Calculated properties

compound & case & method & remark & desorption energy of the etch product [eV] \\
\hline
α-AlF₃(011̄2) plus one AlF₃ unit & reaction AlBr* + 2 F* → AlF2Br(g) at the added Al atom (originally bonded to 5 F), 1.92 nm² cell & rev-vdW-DF2//r²SCAN+rVV10 & not checked against measurements & 2.74 \\
fluorinated α-Al2O3(0001), with 10.2 F per nm² & reaction Al(acac)3* → Al vacancy + Al(acac)3(g) at a top Al atom (originally bonded to 3 F and 3 O), in a rebuilt form of the surface, 1.37 nm² cell & ωB97M-V//r²SCAN+rVV10 & not checked against measurements; a state may be metastable; crowded by its periodic images; the starting site has a lower form; the surface has many rebuilt forms, and lower ones may exist & 5.79 \\
fluorinated monoclinic HfO2(-111), with 18.3 F per nm² & reaction HfCl* + 3 F* → Hf vacancy + HfF3Cl(g) at a top Hf atom (originally bonded to already come out onto the surface, 6.3 Å from its site, and has 6 F), in a rebuilt form of the surface, 1.31 nm² cell & ωB97M-V//r²SCAN+rVV10 & not checked against measurements; the surface has many rebuilt forms, and lower ones may exist; the surface is metastable, as it has a lower form & 2.92 \\